With revPBE, we obtain for Nb3Co3Ge2Si in P-62m a net spin moment of 0.16 Bohr magnetons per atom.
With rev-vdW-DF2, we obtain for a (11-20)-oriented surface of Nb2CP MAX phase (6.5 Å film) a calculated energy band gap of 0.00 eV.